Simulation summary

compound & symmetry & case & theory & density of states within about 0.4 eV of the Fermi level [states/eV per atom] \\
\hline
MgSi & P-1, No. 2 & Zn_Mg (site 2 of 3), 1 out of 18 & PBE & 0.244 \\
In2Ca4N & I4_1/amd, No. 141 & - & PBEsol & 0.308 \\
FeS & - & sheet & PBEsol & 0.567 \\
TiS2 & P-3m1, No. 164 & neutral V_S, 27-atom supercell & LDA & 0.349 \\
Ni2AuInBi & P3m1 & - & PBEsol & 0.448 \\
Nb2AsP & Imm2 & - & TPSS & 0.260 \\
Pt3SSe5 & R3, No. 146 & Bi_Se (site 2 of 3), 20% Bi-doped & LDA & 0.300 \\
Sc2ZrAs2Se2 & Pmmm & under +4.5% of biaxial strain in the (010) plane ({001} on the underlying tetragonal axes) & r²SCAN & 0.384 \\
Cd4AgAuLi2 & R3m, No. 160 & neutral V_Cd (next to 1 Ag, 1 Au and 6 Li), 32-atom supercell & TPSS & 0.302 \\
Li2AgIn2 & R3m & - & PBE+D3 & 0.220 \\
Hf5CN4 & I4/m, No. 87 & - & r²SCAN & 0.260 \\
Co9S8 & I4/mmm, No. 139 & - & LDA & 0.403 \\